DFT results

According to r²SCAN ΔSCF on r²SCAN+rVV10 geometries, an O atom (in O4Ru; bonded to Ru; one of 2 alike) of reacted RuO4 (turned into CH3O4Ru (with CH3 from the slab, on Si)) on am-SiO2 with a surface concentration of 4.1 Si-CH3 moieties per nm² (coverage 0.69 per nm²) (remark: not checked against measurements; one small patch, and a learned potential made the glass; other products may be lower; less sure, as electrons probably drifted into a level that the hole pulls down) has a core-level O 1s binding-energy shift (relative to O bonded to Ru in gaseous RuO4) of -2.31 eV and a final-state (screening) part of the O 1s shift (relative to O bonded to Ru in gaseous RuO4) of -1.17 eV.